DFT results

r²SCAN+rVV10 run on freestanding (001)-oriented Hf0.5Zr0.5O2 thin film 6 cation layers thick, cut from the ferroelectric orthorhombic Pca2_1 phase, polar axis c, Hf and Zr in alternate planes, 1×2 cell, with 2 × (OH⁻ added on the positive face and H⁺ added on the negative face), doped with 1 Ge for Hf per 53 Å² cell, dopants in the outermost cation layer at the polarization's negative face (remark: not checked against measurements; includes a lasting rearrangement of the host; sensitive to the arrangement of H) finished: ΔE_vac(doped) − ΔE_vac(undoped) with ΔE_vac taken as positive minus negative polar face = -1.29 eV
r²SCAN+rVV10 run on a rearranged form of amorphous InGaZnO4 with OH, after adsorbing 1.7 HCl per nm², 1.16 nm² cell (remark: a rebuilt layer, which a real surface needn't reach; from a provisional projection; one patch of a glass that a learned potential made) finished: H-O ICOHP (avg.), added H attached to 1 O = -8.99 eV, mean ICOBI per H–O bond, added H with 1 O neighbours = 0.70
harmonic transition-state theory on r²SCAN+rVV10//rev-vdW-DF2 run on the reaction RhCl(PF3)2* → Rh(PF3)2* + Cl* on Rh(111) precovered with 10.2 Si per nm², 1.57 nm² cell (remark: the same calculation in rev-vdW-DF2 missed its lab check on clean surfaces' barriers; no saddle, as the path falls straight to the products; the slab's lower magnetic state isn't used; may be too fast, as any rise to the separated fragments isn't counted) finished: log10 of the fraction of gas-phase collisions with the surface that lead to reaction at 300 °C = 0.0
PBEsol on r²SCAN+rVV10 geometries run on substrate-free cubic CeO2 film (Fm-3m fluorite phase, (110) orientation, 8 cation layers), after adsorption of 4 H2O per 42 Å² on each of the two surfaces (remark: the same calculation in r2SCAN+rVV10 missed its lab check) finished: γ_surf (mean of both faces, relative to the crystal and free H2O at 0 K) = -0.2 J/m2, E_ads per H2O on the clean slab (negative if exothermic) = -0.906 eV